Computed values

According to PET-OMat-S+D3(BJ) (machine-learned potential), CdGa4P4Te in R3m has a bulk modulus of 70 GPa.

According to PET-OMAD-S (machine-learned potential), TaMo3C2N2 in P3m1 has a bulk modulus of 335 GPa.

According to MACE-MPA-0 (machine-learned potential), tetragonal V3W5 in P4/mmm has a bulk modulus of 308 GPa.

According to r²SCAN, monoclinic ordered SrGe2Sb1.5As0.5 in Cm has a bulk modulus of 42 GPa.